Calculated properties

When ZrFe2Cu [No. 160] is calculated with DFT (r2SCAN), the net magnetic moment μ is 0.00 μB/atom.

We ran SCAN on Ba5Mo2Tc3O15 [P63/mmc] and found that its net magnetic moment μ is 0.00 μB/atom.

We ran r²SCAN+rVV10 on CuPI5 [No. 111] and found that its net magnetic moment μ is 0.00 μB/atom.

When Ru2VO7 [No. 13] is calculated with r²SCAN+rVV10, the net magnetic moment μ is 0.00 μB/atom.

When CuPtSe2 [No. 47] is calculated with r²SCAN+rVV10, the net magnetic moment μ is 0.00 μB/atom.

We ran DFT (r2SCAN) on Mn3CoNi2 [No. 12] and found that its net magnetic moment μ is 0.97 μB/atom.

We ran r²SCAN+rVV10 on LaSbS [P21/m] and found that its net magnetic moment μ is 0.00 μB/atom.

When Mg2TaN3 [C2/m] is calculated with B3LYP, the net magnetic moment μ is 0.00 μB/atom.

When YRhGaSb3 [No. 64] is calculated with r²SCAN+rVV10, the net magnetic moment μ is 0.00 μB/atom.

When Ca4AuSb3 [Cc] is calculated with r²SCAN+rVV10, the net magnetic moment μ is 0.00 μB/atom.

We ran r²SCAN+rVV10 on CaMoO3 [No. 2] and found that its net magnetic moment μ is 0.00 μB/atom.

When Ta2Bi2O [No. 139] is calculated with r²SCAN+rVV10, the net magnetic moment μ is 0.00 μB/atom.

We ran r²SCAN+rVV10 on Ag2PtMoTe6 [No. 11] and found that its net magnetic moment μ is 0.00 μB/atom.

We ran r²SCAN+U on AlVSiBO6 [No. 5] and found that its net magnetic moment μ is 0.00 μB/atom.

We ran DFT (r2SCAN) on ScGaN2 [Pmn21] and found that its net magnetic moment μ is 0.00 μB/atom.

When Mn2SnGe [No. 63] is calculated with DFT (r2SCAN), the net magnetic moment μ is 0.00 μB/atom.

We ran r²SCAN+U+rVV10 on Fe3(HPO4)(H2PO4)(OH)6·6H2O [No. 1] and found that its net magnetic moment μ is 0.00 μB/atom.

When AlMo4N5 [No. 166] is calculated with DFT (r2SCAN), the net magnetic moment μ is 0.00 μB/atom.

We ran DFT (r2SCAN) on CaTi2Te5 [No. 2] and found that its net magnetic moment μ is 0.00 μB/atom.

We ran DFT (r2SCAN) on HfAl3Si [No. 119] and found that its net magnetic moment μ is 0.00 μB/atom.

When Zn2GaO2(AsO4) [No. 63] is calculated with r²SCAN+rVV10, the net magnetic moment μ is 0.00 μB/atom.

When Mn3Fe [No. 166] is calculated with DFT (r2SCAN), the net magnetic moment μ is 0.00 μB/atom.

We ran DFT (r2SCAN) on Ti2MnFeRu4 [No. 123] and found that its net magnetic moment μ is 0.93 μB/atom.

When Ca4SnBi4 [No. 218] is calculated with DFT (r2SCAN), the net magnetic moment μ is 0.00 μB/atom.

We ran r²SCAN+rVV10 on Cd2Zn5Fe2S10 [No. 4] and found that its net magnetic moment μ is 0.00 μB/atom.

We ran DFT (r2SCAN) on MnBe4Al [No. 187] and found that its net magnetic moment μ is 0.00 μB/atom.

When Ni2Sb2Te5 [No. 12] is calculated with r²SCAN+rVV10, the net magnetic moment μ is 0.00 μB/atom.

When Mo3Te5 [P-1] is calculated with r²SCAN+rVV10 (remark: the magnetic order is undecided), the net magnetic moment μ is 0.00 μB/atom.

We ran DFT (r2SCAN) on Ca3RuInP4 [No. 12] and found that its net magnetic moment μ is 0.00 μB/atom.

We ran DFT (r2SCAN) on TiMnSi2 [No. 55] and found that its net magnetic moment μ is 0.00 μB/atom.

When Ge2ON2 [No. 15] is calculated with DFT (r2SCAN), the net magnetic moment μ is 0.00 μB/atom.

When CrBrCl2 [Cmcm] is calculated with DFT (r2SCAN), the net magnetic moment μ is 0.00 μB/atom.